PET-OMat-S (machine-learned potential) run on HgMgLiAs (F-43m) finished: lowest optical-branch frequency at the BZ center (negative for an imaginary mode) = 67.37 cm⁻¹
MACE-MPA-0 (machine-learned potential) run on Ga3Ba3Ge2SbO14 (P321) finished: lowest optical-branch frequency at the BZ center (negative for an imaginary mode) = 77.96 cm⁻¹